Task: estimate the HSE06+D3(BJ) result for ThNI (thorium nitride iodide) [P4/nmm].
Answer: computed band gap 3.7 eV

Q: What does SOGGA give for TiK2BrCl5 [I4mm]?
A: The computed band gap is 1.7 eV.